Calculated properties

NpCoB4 (Pbam, no. 55), temperature: 1600 / PET-OMat / difference between the largest and the smallest expansion along the cell's axes, from 300 K to 1600 K, in dynamics under a universal potential 7.9 10⁻⁶/K
ScPt2Al (P63/mmc, no. 194), temperature: 1600 / PET-MAD / difference between the largest and the smallest expansion along the cell's axes, from 300 K to 1600 K, in dynamics under a universal potential 10.0 10⁻⁶/K
KYBe4N4 (I4/mcm, no. 140), temperature: 1600 / PET-MAD / difference between the largest and the smallest expansion along the cell's axes, from 300 K to 1600 K, in dynamics under a universal potential 31.6 10⁻⁶/K